Computed values

Within DFT (r2SCAN), aluminum titanate (Al2TiO5) in Pnma, No. 62 is found to have a calculated density of 3.64 g cm⁻³, a decomposition energy ΔE_d (compound minus competing phases) of 89 meV per atom and a cohesive energy of 6.48 eV per atom. In experiments on Al2TiO5 (orthorhombic, Cmcm), the density is 3.67 g/cm³ (298 K).